Computed values

[PET-OMat-S (machine-learned potential)] HfZr [P-6m2]: energy of formation = 0.0 eV per atom
[SevenNet-0 (machine-learned potential)] CaBaHf2O6 [Amm2]: energy of formation = -3.4 eV per atom